First-principles data

Compound & Symmetry & Case & Method & Volume [Å³ per atom] \\
\hline
CdHgZn$_{2}$S$_{4}$ & Cm & at 4 GPa & MS0 & 21.4 \\
CaCu2Au3 & P6/mmm & - & DFT (r2SCAN) & 18.4 \\
HfPtAl & P6$_{3}$/mmc & - & DFT-PBEsol & 16.6 \\
In$_{7}$As$_{2}$Sb$_{5}$ & R3m & -0.75% uniaxial strain along [11-20] & PET-MAD-S 1.6 (machine-learned potential) & 32.9 \\